When an O vacancy with added 2 H near the interface of nitrided SiO2 on the polar faces of 4H-SiC (0.6 Å into nitrided a-SiO<sub>2</sub> from interface 2 (C-face 4H-SiC(000-1)/SiO<sub>2</sub>)) is calculated with DFT (r2SCAN) (remark: one site in one model; its depth differs with its charge; this method missed its lab check), the r(C-H) at charge 0 is 1.097 Å, the harmonic C-H stretch frequency at charge 0 is 3043 cm-1, the anharmonic ν̃(C–H) stretch, charge state 0 is 2928 cm-1, the C-D stretch frequency in the harmonic approximation, charge state 0 is 2234 cm-1 and the C-D local vibrational mode (LVM) frequency with anharmonic correction, charge state 0 is 2172 cm-1.
We ran HSE06 ΔSCF on r2SCAN geometries on a substitutional Ge impurity at the Si site neighboring a vacant C site in 4H-SiC (4H polytype, charge 0, on the C site with 4 Si at 1.89 Å and the Si site with 4 C at 1.89 to 1.90 Å, atom: Si with 3 C at 1.87 to 1.99 Å, 1.9 Å from the defect) (remark: such values missed their lab check; the frozen core may make Si's shifts 10 to 20% too large) and found that its Si 2p BE shift referenced to the same crystallographic site in the pristine host is -0.41 eV and its Si 2p BE shift referenced to the mean over Si sites in the pristine host is -0.39 eV.
We ran RPBE//rev-vdW-DF2 on the fragmentation of adsorbed SiF<sub>4</sub> into adsorbed SiF<sub>3</sub> and one fluorine adatom on the Si-terminated (112) face of tetragonal WSi<sub>2</sub> with silicon predeposited at an areal density of 14.5 atoms/nm² (cell cross-section 1.24 nm^2) (remark: the surface itself rearranges; an adsorbed state may be short-lived; the barrier may be far too high, as the path may not begin at the reactant's lowest pose; the search may have missed a lower arrangement of the layer; DFT didn't follow the whole path) and found that its activation barrier for the back reaction starting from separately adsorbed products is 1.86 eV.
We ran DFT (r2SCAN) on an O atom (bonded to 2 In and 1 Ga; 3.94 Å from the defect) at an O vacancy holding one H (charge -1; as H on metal; the missing O was bonded to 3 In and 1 Zn; nearest metals In at 1.7 Å, Zn at 1.7 Å, In at 2.1 Å, In at 2.5 Å and Ga at 3.6 Å) in amorphous InGaZnO<sub>4</sub> (a-InGaZnO<sub>4</sub>) (remark: not checked against measurements; a learned potential made the glass; it may ionize in a larger cell; metals trap two of the electrons, and in HSE06 such forms are almost never as stable as charge +1; without the cell's charged background, about 0.2 eV higher per unit of positive charge; with the core hole its sign may differ) and found that its initial-state O 1s core-level binding energy shift relative to the O average in the defect-free film is 0.00 eV and its initial-state O 1s core-level shift (CLS) from the same atom's binding energy in the pristine structure is 0.16 eV.
When Cl on Se's site next to interstitial H in 2H-WSe2 in P63/mmc (2H polytype, at the measured lattice, charge 0, Cs symmetry) is calculated with DFT-PBEsol, the hydrogen–tungsten bond distance in the defect center is 1.638 Å and the chlorine–hydrogen bond distance in the defect center is 1.907 Å.
When a Si vacancy with added 3 H near the interface of Si3N4 on Si(001) (3.8 Å into the Si from interface 1) is calculated with DFT (r2SCAN) (remark: one site in one model; shallow levels aren't counted), the ground-state charge state in the p-type limit (E<sub>F</sub> at the Si VBM) is 1 e and the stable charge state with the Fermi level at the conduction band minimum of Si is -1 e.
We ran hybrid DFT (HSE06) on a substitutional Se impurity at the O site in beta-Ga<sub>2</sub>O<sub>3</sub> in C2/m, No. 12 (O site surrounded by 3 Ga atoms averaging 1.91 Å away, m<sub>tot</sub>(q = +1) = 1 μB, m<sub>tot</sub>(q = 0) = 0 μB) (remark: one charge is never the lowest (negative U); the host also self-traps holes; such barriers missed their lab check, and real ones can be far lower) and found that its Marcus barrier for hole capture in charge state 0 is 0.04 eV.
When an O atom (bonded to O, and to Si of the surface; one of 2 alike) of intact adsorbed O3 on adsorbate-free β-Si<sub>3</sub>N<sub>4</sub>(10-10) (at a coverage of 0.76/nm²) is calculated with r2SCAN+rVV10 (remark: a bond of the surface opens), the r(O-O) is 1.47 Å, the O–Si(surf) bond length is 1.69 Å and the perpendicular height above the outermost heavy atom of the adsorbate-free substrate is 2.1 Å.
When the aqueous cleavage of the Si-N bond of Si(OH)3-NH2 (a cluster model of silicon nitride) by HF2⁻ (1 further explicit water, etchant at 1 mol/L, associative path) is calculated with LC-ωPBE-D3(BJ)/SMD//B3LYP-D4 (remark: this method missed its lab check; with so few waters the separated reactants lie too high, so the etchant seems too reactive), the G(reactant complex) − G(separated reactants) at 25 °C is 13.9 kJ/mol, the relative Gibbs energy of TS1 (Si-F bond forming and H transfer, 25 °C, separated reactants taken as zero) is 56.6 kJ/mol, the Gibbs free energy of the first intermediate (adduct) relative to the separated reactants at 25 °C is 30.9 kJ/mol, the TS2 free energy vs. free reactants (2 H transfers, 25 °C) is 45.5 kJ/mol, the ΔG(separated reactants → adduct Int2) at 25 °C is -13.6 kJ/mol and the ΔG(TS3, Si–N cleavage) vs. separated reactants at 25 °C is 3.3 kJ/mol.
We ran LDA + Kubo-Greenwood on PBEsol geometries on Sb randomly substituted for Al in ScAl<sub>3</sub> in Pm-3m, No. 221 (4% of Al sites, equivalent to 2.9 per 100 total lattice sites, no thermal vibrations, isotropic average) (remark: the extrapolation to zero broadening is over 20% unsure) and found that its residual resistivity ρ<sub>0</sub> is 9.1 uOhm cm and its residual electrical resistivity normalized by defect concentration is 3.2 μΩ cm per % of sites.
When gaseous AlMe2(Me-amd) (name: (N,N'-dimethylacetamidinato)dimethylaluminium) is calculated with G0W0@ωB97X-D3(BJ)//ωB97X-D3(BJ) (remark: not checked against measurements), the ionization energy of occupied level 2, counted from the highest, degenerate levels grouped is 9.2 eV, the ionization energy of occupied level 3, counted from the highest, degenerate levels grouped is 10.0 eV, the ionization energy of occupied level 4, counted from the highest, degenerate levels grouped is 11.6 eV, the ionization energy of occupied level 5, counted from the highest, degenerate levels grouped is 12.1 eV, the ionization energy of occupied level 6, counted from the highest, degenerate levels grouped is 12.5 eV and the ionization energy of occupied level 7, counted from the highest, degenerate levels grouped is 13.0 eV.
We ran r2SCAN+rVV10 on the band of the rock of CH3 bonded to Pt (6 modes per cell) at the reacting site after the step Pt(MeCp)Me3 → C9H15Pt* + H* (Pt(MeCp)Me3 dissociates at a C-H bond of the ring's methyl) on bare Ir(111) surface (supercell cross-section 1.0 nm²) (remark: such values missed their lab check in r2SCAN+rVV10; the product may have lower forms) and found that its intensity-weighted mean harmonic frequency is 868 cm-1 and its harmonic wavenumber with deuterium substituted for hydrogen is 651 cm-1.